formula; space group; case; method; remark; initial-state As 3d binding-energy shift from the perfect crystal (one atom 1.5 Å from the defect's centre) [eV]; initial-state As 3d binding-energy shift from the perfect crystal (one atom 2.0 Å from the defect's centre) [eV]; initial-state As 3d binding-energy shift from the perfect crystal (mean over 2 atoms 3.2 Å from the defect's centre) [eV]; initial-state As 3d binding-energy shift from the perfect crystal (mean over 2 atoms 3.3 Å from the defect's centre) [eV]; initial-state As 3d binding-energy shift from the perfect crystal (one atom 4.4 Å from the defect's centre, the lower in value of 2 sorts there) [eV]; initial-state As 3d binding-energy shift from the perfect crystal (one atom 4.4 Å from the defect's centre, the higher in value of 2 sorts there) [eV]
zinc-blende GaAs; F-43m; As on Ga's site next to Mg on Ga's site, charge -1; r2SCAN; "such values missed their lab check; one k-point can split like atoms by about 0.3 eV"; -0.32; 0.66; -0.21; -0.72; -0.69; -0.15